DFT results

MnCo4 intermetallic (space group I4/m, No. 87), (110) slab, 11.6 Å film; r2SCAN; density of electronic states g(E) within roughly 0.2 eV on either side of the Fermi level: 0.728 states/eV per atom; near-E_F spin polarization: -58.99 %; maximum atom-resolved spin moment: 3.567 μ_B
PbBi2S4 (space group R-3m), sheet, 2 layers; HISS+SOC; electron affinity: 5.82 eV